First-principles data

| crystal | case | method | remark | result |
|---|---|---|---|---|
| silyl-transfer reaction HfCl4 + Si2H6 → Hf(SiH3)Cl3 + SiH3Cl in the gas phase | - | ωB97M-V//ωB97X-D3(BJ) | - | ratio of the Eckart tunneling-corrected to the uncorrected rate constant for the highest TS at 100 °C 1; ratio of the Eckart tunneling-corrected to the uncorrected rate constant for the highest TS at 200 °C 1; ratio of the Eckart tunneling-corrected to the uncorrected rate constant for the highest TS at 300 °C 1; ratio of the Eckart tunneling-corrected to the uncorrected rate constant for the highest TS at 400 °C 1 |
| gas-phase reaction Hf(CH3)2Cp2 + Si(OH)(NH2)3 → Hf(OSi(NH2)3)(CH3)2Cp + CpH | second reactant: a molecular model of a silanol on nitride; surface modeled: silicon nitride | ωB97M-V//ωB97X-D3(BJ) | - | ratio of the Eckart tunneling-corrected to the uncorrected rate constant for the highest TS at 100 °C 3.5; ratio of the Eckart tunneling-corrected to the uncorrected rate constant for the highest TS at 200 °C 2.1; ratio of the Eckart tunneling-corrected to the uncorrected rate constant for the highest TS at 300 °C 1.6; ratio of the Eckart tunneling-corrected to the uncorrected rate constant for the highest TS at 400 °C 1.4 |
| gas-phase abstraction pathway from MoO2I2 + H to MoO2I + HI | - | ωB97M-V//ωB97X-D3(BJ) | - | ratio of the Eckart tunneling-corrected to the uncorrected rate constant for the highest TS at 100 °C 1; ratio of the Eckart tunneling-corrected to the uncorrected rate constant for the highest TS at 200 °C 1; ratio of the Eckart tunneling-corrected to the uncorrected rate constant for the highest TS at 300 °C 1; ratio of the Eckart tunneling-corrected to the uncorrected rate constant for the highest TS at 400 °C 1 |
| gas-phase reaction TiBr4 + HCl → TiBr3Cl + HBr | - | ωB97M-V//ωB97X-D3(BJ) | - | ratio of the Eckart tunneling-corrected to the uncorrected rate constant for the highest TS at 100 °C 1.2; ratio of the Eckart tunneling-corrected to the uncorrected rate constant for the highest TS at 200 °C 1.1; ratio of the Eckart tunneling-corrected to the uncorrected rate constant for the highest TS at 300 °C 1.1; ratio of the Eckart tunneling-corrected to the uncorrected rate constant for the highest TS at 400 °C 1 |
| gas-phase reaction Hf(CH3O)(MeCp)2(CH3) + HOSiH2OSiH2OH → Hf(OSiH2OSiH2OH)(MeCp)2(CH3) + CH3OH | second reactant: a molecular model of a pair of neighbouring silanols; surface modeled: silica | ωB97M-V//ωB97X-D3(BJ) | - | ratio of the Eckart tunneling-corrected to the uncorrected rate constant for the highest TS at 100 °C 1; ratio of the Eckart tunneling-corrected to the uncorrected rate constant for the highest TS at 200 °C 1; ratio of the Eckart tunneling-corrected to the uncorrected rate constant for the highest TS at 300 °C 1; ratio of the Eckart tunneling-corrected to the uncorrected rate constant for the highest TS at 400 °C 1 |
| the gas-phase oxidative addition Co(CO)2(NO) + CH3CH2I → Co(C2H5)I(CO)2(NO) | - | ωB97M-V//ωB97X-D3(BJ) | spin-contaminated | ratio of the Eckart tunneling-corrected to the uncorrected rate constant for the highest TS at 100 °C 1.3; ratio of the Eckart tunneling-corrected to the uncorrected rate constant for the highest TS at 200 °C 1.2; ratio of the Eckart tunneling-corrected to the uncorrected rate constant for the highest TS at 300 °C 1.1; ratio of the Eckart tunneling-corrected to the uncorrected rate constant for the highest TS at 400 °C 1.1 |
| protolytic ligand substitution of TaCl5(g) with HN(CH3)2(g) that produces Ta(N(CH3)2)Cl4(g) and releases HCl(g) | - | ωB97M-V//ωB97X-D3(BJ) | - | ratio of the Eckart tunneling-corrected to the uncorrected rate constant for the highest TS at 100 °C 1.1; ratio of the Eckart tunneling-corrected to the uncorrected rate constant for the highest TS at 200 °C 1.1; ratio of the Eckart tunneling-corrected to the uncorrected rate constant for the highest TS at 300 °C 1.1; ratio of the Eckart tunneling-corrected to the uncorrected rate constant for the highest TS at 400 °C 1 |
| gas-phase reaction Si(CH3)2(N(CH3)2)2 + C6H5OH → Si(CH3)2(OC6H5)(N(CH3)2) + HN(CH3)2 | second reactant: a molecular model of a phenolic hydroxyl; surface modeled: an oxidised carbon mask, or a resist | ωB97M-V//ωB97X-D3(BJ) | - | ratio of the Eckart tunneling-corrected to the uncorrected rate constant for the highest TS at 100 °C 1; ratio of the Eckart tunneling-corrected to the uncorrected rate constant for the highest TS at 200 °C 1; ratio of the Eckart tunneling-corrected to the uncorrected rate constant for the highest TS at 300 °C 1; ratio of the Eckart tunneling-corrected to the uncorrected rate constant for the highest TS at 400 °C 1 |
| gas-phase reaction MoOF4 + Si(NH2)(OSiH3)3 → MoO(NHSi(OSiH3)3)F3 + HF | second reactant: a molecular model of an amino group on oxide; surface modeled: silicon oxynitride | ωB97M-V//ωB97X-D3(BJ) | - | ratio of the Eckart tunneling-corrected to the uncorrected rate constant for the highest TS at 100 °C 1.3; ratio of the Eckart tunneling-corrected to the uncorrected rate constant for the highest TS at 200 °C 1.2; ratio of the Eckart tunneling-corrected to the uncorrected rate constant for the highest TS at 300 °C 1.1; ratio of the Eckart tunneling-corrected to the uncorrected rate constant for the highest TS at 400 °C 1.1 |
| gas-phase reaction MoF6 + CH3OH → Mo(CH3O)F5 + HF | - | ωB97M-V//ωB97X-D3(BJ) | - | ratio of the Eckart tunneling-corrected to the uncorrected rate constant for the highest TS at 100 °C 1.1; ratio of the Eckart tunneling-corrected to the uncorrected rate constant for the highest TS at 200 °C 1.1; ratio of the Eckart tunneling-corrected to the uncorrected rate constant for the highest TS at 300 °C 1.1; ratio of the Eckart tunneling-corrected to the uncorrected rate constant for the highest TS at 400 °C 1 |
| silyl-transfer reaction Hf(CH3O)4 + SiH4 → Hf(CH3O)3(SiH3) + CH3OH in the gas phase | - | ωB97M-V//ωB97X-D3(BJ) | - | ratio of the Eckart tunneling-corrected to the uncorrected rate constant for the highest TS at 100 °C 1; ratio of the Eckart tunneling-corrected to the uncorrected rate constant for the highest TS at 200 °C 1; ratio of the Eckart tunneling-corrected to the uncorrected rate constant for the highest TS at 300 °C 1; ratio of the Eckart tunneling-corrected to the uncorrected rate constant for the highest TS at 400 °C 1 |
| the gas-phase oxidative addition CuI + H2 → CuH2I | - | ωB97M-V//ωB97X-D3(BJ) | - | Eckart tunnelling factor for the highest-energy transition state of the triplet pathway at 100 °C 3.3; Eckart tunnelling factor for the highest-energy transition state of the triplet pathway at 200 °C 2; Eckart tunnelling factor for the highest-energy transition state of the triplet pathway at 300 °C 1.6; Eckart tunnelling factor for the highest-energy transition state of the triplet pathway at 400 °C 1.4 |
| gas-phase protolysis MoO2Br2 + (CH3)3CNH2 → MoO2((CH3)3CNH)Br + HBr | - | ωB97M-V//ωB97X-D3(BJ) | - | ratio of the Eckart tunneling-corrected to the uncorrected rate constant for the highest TS at 100 °C 1.5; ratio of the Eckart tunneling-corrected to the uncorrected rate constant for the highest TS at 200 °C 1.3; ratio of the Eckart tunneling-corrected to the uncorrected rate constant for the highest TS at 300 °C 1.2; ratio of the Eckart tunneling-corrected to the uncorrected rate constant for the highest TS at 400 °C 1.1 |
| silyl-transfer reaction GaF3 + SiH2Cl2 → Ga(SiHCl2)F2 + HF in the gas phase | - | ωB97M-V//ωB97X-D3(BJ) | - | ratio of the Eckart tunneling-corrected to the uncorrected rate constant for the highest TS at 100 °C 3.2; ratio of the Eckart tunneling-corrected to the uncorrected rate constant for the highest TS at 200 °C 2; ratio of the Eckart tunneling-corrected to the uncorrected rate constant for the highest TS at 300 °C 1.6; ratio of the Eckart tunneling-corrected to the uncorrected rate constant for the highest TS at 400 °C 1.4 |
| gas-phase reaction HfF4 + HI → HfF3I + HF | - | ωB97M-V//ωB97X-D3(BJ) | - | ratio of the Eckart tunneling-corrected to the uncorrected rate constant for the highest TS at 100 °C 1; ratio of the Eckart tunneling-corrected to the uncorrected rate constant for the highest TS at 200 °C 1; ratio of the Eckart tunneling-corrected to the uncorrected rate constant for the highest TS at 300 °C 1; ratio of the Eckart tunneling-corrected to the uncorrected rate constant for the highest TS at 400 °C 1 |
| silyl-transfer reaction CrO2Cl2 + Si2H6 → CrO2(SiH3)Cl + SiH3Cl in the gas phase | - | ωB97M-V//ωB97X-D3(BJ) | - | ratio of the Eckart tunneling-corrected to the uncorrected rate constant for the highest TS at 100 °C 1; ratio of the Eckart tunneling-corrected to the uncorrected rate constant for the highest TS at 200 °C 1; ratio of the Eckart tunneling-corrected to the uncorrected rate constant for the highest TS at 300 °C 1; ratio of the Eckart tunneling-corrected to the uncorrected rate constant for the highest TS at 400 °C 1 |
| gas-phase reaction RhF6 + HI → RhF5I + HF | - | ωB97M-V//ωB97X-D3(BJ) | - | Eckart tunneling factor at the highest transition state (100 °C, quartet path) 1; Eckart tunneling factor at the highest transition state (200 °C, quartet path) 1; Eckart tunneling factor at the highest transition state (300 °C, quartet path) 1; Eckart tunneling factor at the highest transition state (400 °C, quartet path) 1 |
| gas-phase reaction SiHCl3 + HI → SiHCl2I + HCl | - | ωB97M-V//ωB97X-D3(BJ) | - | ratio of the Eckart tunneling-corrected to the uncorrected rate constant for the highest TS at 100 °C 1.1; ratio of the Eckart tunneling-corrected to the uncorrected rate constant for the highest TS at 200 °C 1.1; ratio of the Eckart tunneling-corrected to the uncorrected rate constant for the highest TS at 300 °C 1; ratio of the Eckart tunneling-corrected to the uncorrected rate constant for the highest TS at 400 °C 1 |
| the gas-phase reaction MoOF4 + cyclo[OSiH2OSiH2OSiH2OSiH2] → MoO(OSiH2OSiH2OSiH2OSiH2F)F3 | second reactant: a molecular model of a siloxane ring of four Si; surface modeled: silica | ωB97M-V//ωB97X-D3(BJ) (ωB97X-V for some structures) | - | ratio of the Eckart tunneling-corrected to the uncorrected rate constant for the highest TS at 100 °C 1; ratio of the Eckart tunneling-corrected to the uncorrected rate constant for the highest TS at 200 °C 1; ratio of the Eckart tunneling-corrected to the uncorrected rate constant for the highest TS at 300 °C 1; ratio of the Eckart tunneling-corrected to the uncorrected rate constant for the highest TS at 400 °C 1 |
| gas-phase reaction Hf(CH3)2Cp2 + Si(NH2)4 → Hf(NHSi(NH2)3)(CH3)Cp2 + CH4 | second reactant: a molecular model of an amino group; surface modeled: silicon nitride | ωB97M-V//ωB97X-D3(BJ) | - | ratio of the Eckart tunneling-corrected to the uncorrected rate constant for the highest TS at 100 °C 4.2; ratio of the Eckart tunneling-corrected to the uncorrected rate constant for the highest TS at 200 °C 2.3; ratio of the Eckart tunneling-corrected to the uncorrected rate constant for the highest TS at 300 °C 1.7; ratio of the Eckart tunneling-corrected to the uncorrected rate constant for the highest TS at 400 °C 1.5 |
| gas-phase reaction SiH(CH3)3 + CH3OH → Si(CH3)3(OCH3) + H2 | - | ωB97M-V//ωB97X-D3(BJ) | - | ratio of the Eckart tunneling-corrected to the uncorrected rate constant for the highest TS at 100 °C 1.7; ratio of the Eckart tunneling-corrected to the uncorrected rate constant for the highest TS at 200 °C 1.4; ratio of the Eckart tunneling-corrected to the uncorrected rate constant for the highest TS at 300 °C 1.2; ratio of the Eckart tunneling-corrected to the uncorrected rate constant for the highest TS at 400 °C 1.2 |
| gas-phase reaction Si(CH3)3(OCH3) + Si(OCH3)(OSiH3)3 → Si(CH3)3(OSi(OSiH3)3) + CH3OCH3 | second reactant: a molecular model of a methoxy group; surface modeled: silica | ωB97M-V//ωB97X-D3(BJ) | - | ratio of the Eckart tunneling-corrected to the uncorrected rate constant for the highest TS at 100 °C 1.3; ratio of the Eckart tunneling-corrected to the uncorrected rate constant for the highest TS at 200 °C 1.2; ratio of the Eckart tunneling-corrected to the uncorrected rate constant for the highest TS at 300 °C 1.1; ratio of the Eckart tunneling-corrected to the uncorrected rate constant for the highest TS at 400 °C 1.1 |
| gas-phase abstraction pathway from Zn(C2H5)2 + H to Zn(CH3CH)(C2H5) + H2 | - | ωB97M-V//ωB97X-D3(BJ) | - | ratio of the Eckart tunneling-corrected to the uncorrected rate constant for the highest TS at 100 °C 3.5; ratio of the Eckart tunneling-corrected to the uncorrected rate constant for the highest TS at 200 °C 2.2; ratio of the Eckart tunneling-corrected to the uncorrected rate constant for the highest TS at 300 °C 1.7; ratio of the Eckart tunneling-corrected to the uncorrected rate constant for the highest TS at 400 °C 1.5 |
| the gas-phase abstraction Si(CH3)3(N(CH3)2) + H → Si(CH3)3(N(CH2)(CH3)) + H2 | - | ωB97M-V//ωB97X-D3(BJ) | - | ratio of the Eckart tunneling-corrected to the uncorrected rate constant for the highest TS at 100 °C 2.1; ratio of the Eckart tunneling-corrected to the uncorrected rate constant for the highest TS at 200 °C 1.6; ratio of the Eckart tunneling-corrected to the uncorrected rate constant for the highest TS at 300 °C 1.4; ratio of the Eckart tunneling-corrected to the uncorrected rate constant for the highest TS at 400 °C 1.3 |
| the gas-phase ligand exchange TiCl4 + Si2H6 → TiHCl3 + SiH3SiH2Cl | - | ωB97M-V//ωB97X-D3(BJ) | - | ratio of the Eckart tunneling-corrected to the uncorrected rate constant for the highest TS at 100 °C 1; ratio of the Eckart tunneling-corrected to the uncorrected rate constant for the highest TS at 200 °C 1; ratio of the Eckart tunneling-corrected to the uncorrected rate constant for the highest TS at 300 °C 1; ratio of the Eckart tunneling-corrected to the uncorrected rate constant for the highest TS at 400 °C 1 |
| gas-phase reaction MoOCl4 + Si(NH2)(OSiH3)3 → MoO(NH2)Cl3 + SiCl(OSiH3)3 | second reactant: a molecular model of an amino group on oxide; surface modeled: silicon oxynitride | ωB97M-V//ωB97X-D3(BJ) | - | ratio of the Eckart tunneling-corrected to the uncorrected rate constant for the highest TS at 100 °C 1; ratio of the Eckart tunneling-corrected to the uncorrected rate constant for the highest TS at 200 °C 1; ratio of the Eckart tunneling-corrected to the uncorrected rate constant for the highest TS at 300 °C 1; ratio of the Eckart tunneling-corrected to the uncorrected rate constant for the highest TS at 400 °C 1 |
| gas-phase oxidative addition Ru(C2H5)Cp(CO) + Si2H6 → Ru(C2H5)(SiH3)2Cp(CO) | - | ωB97M-V//ωB97X-D3(BJ) | - | ratio of the Eckart tunneling-corrected to the uncorrected rate constant for the highest TS at 100 °C 1.2; ratio of the Eckart tunneling-corrected to the uncorrected rate constant for the highest TS at 200 °C 1.1; ratio of the Eckart tunneling-corrected to the uncorrected rate constant for the highest TS at 300 °C 1.1; ratio of the Eckart tunneling-corrected to the uncorrected rate constant for the highest TS at 400 °C 1.1 |
| gas-phase reaction HfCl4 + Si(OH)(NH2)3 → Hf(OSi(NH2)3)Cl3 + HCl | second reactant: a molecular model of a silanol on nitride; surface modeled: silicon nitride | ωB97M-V//ωB97X-D3(BJ) | another of the model's groups binds in the highest saddle, which may lie too low | ratio of the Eckart tunneling-corrected to the uncorrected rate constant for the highest TS at 100 °C 1; ratio of the Eckart tunneling-corrected to the uncorrected rate constant for the highest TS at 200 °C 1; ratio of the Eckart tunneling-corrected to the uncorrected rate constant for the highest TS at 300 °C 1; ratio of the Eckart tunneling-corrected to the uncorrected rate constant for the highest TS at 400 °C 1 |
| gas-phase reaction H2O + Si(CH3)(OSiH3)3 → CH4 + Si(OH)(OSiH3)3 | second reactant: a molecular model of a methyl; surface modeled: a low-k organosilicate | ωB97M-V//ωB97X-D3(BJ) | - | ratio of the Eckart tunneling-corrected to the uncorrected rate constant for the highest TS at 100 °C 3.2; ratio of the Eckart tunneling-corrected to the uncorrected rate constant for the highest TS at 200 °C 1.9; ratio of the Eckart tunneling-corrected to the uncorrected rate constant for the highest TS at 300 °C 1.5; ratio of the Eckart tunneling-corrected to the uncorrected rate constant for the highest TS at 400 °C 1.4 |
| gas-phase protolysis MoH2Cp2 + HCOOH → MoH2(HCOO)Cp + CpH | - | ωB97M-V//ωB97X-D3(BJ) | - | κ_Eck at 100 °C for the highest TS along the path on the singlet PES 1; κ_Eck at 200 °C for the highest TS along the path on the singlet PES 1; κ_Eck at 300 °C for the highest TS along the path on the singlet PES 1; κ_Eck at 400 °C for the highest TS along the path on the singlet PES 1 |
| homogeneous gas reaction GaF3 + SiH3 → GaF2 + SiH3F (abstraction route) | - | ωB97M-V//ωB97X-D3(BJ) | - | ratio of the Eckart tunneling-corrected to the uncorrected rate constant for the highest TS at 100 °C 1; ratio of the Eckart tunneling-corrected to the uncorrected rate constant for the highest TS at 200 °C 1; ratio of the Eckart tunneling-corrected to the uncorrected rate constant for the highest TS at 300 °C 1; ratio of the Eckart tunneling-corrected to the uncorrected rate constant for the highest TS at 400 °C 1 |
| silyl-transfer reaction TaI5 + SiH4 → Ta(SiH3)I4 + HI in the gas phase | - | ωB97M-V//ωB97X-D3(BJ) | - | ratio of the Eckart tunneling-corrected to the uncorrected rate constant for the highest TS at 100 °C 1; ratio of the Eckart tunneling-corrected to the uncorrected rate constant for the highest TS at 200 °C 1; ratio of the Eckart tunneling-corrected to the uncorrected rate constant for the highest TS at 300 °C 1; ratio of the Eckart tunneling-corrected to the uncorrected rate constant for the highest TS at 400 °C 1 |